First-principles data

r²SCAN molecular dynamics gives the recoil ejection of Cl from the surface of a-HfO₂ with OH at 6.7 per nm², then chlorine-substituted (Cl for OH, 1.7 per nm²) (kick along the outward normal to the Cl atom, which has 2 Cl-Hf bonds to the surface and lies 2.32 Å below the highest atom, 1.19 nm² cell at 0 K, one trajectory after a recoil of 6.859 eV) (remark: a learned potential made the glass) an out-of-plane kinetic energy of the chlorine atom at 71.74 fs of 2.77 eV.
r²SCAN molecular dynamics gives the recoil ejection of Cl from the surface of initially bare cubic TaN(100), then modified (added Cl: 2.6 per nm²) (kick along the outward normal to the Cl atom, which has 1 Cl-Ta bond to the surface and is outermost, 0.77 nm² cell at 0 K, one trajectory after a recoil of 4.657 eV) (remark: the fragment may still share charge with the slab where its flight was stopped) an out-of-plane kinetic energy of the chlorine atom at 10.4 fs of 3.91 eV, an out-of-plane kinetic energy of the chlorine atom at 22.91 fs of 2.83 eV, an out-of-plane kinetic energy of the chlorine atom at 37.71 fs of 2.03 eV, an out-of-plane kinetic energy of the chlorine atom at 51.62 fs of 1.60 eV and an out-of-plane kinetic energy of the chlorine atom at 71.27 fs of 1.33 eV.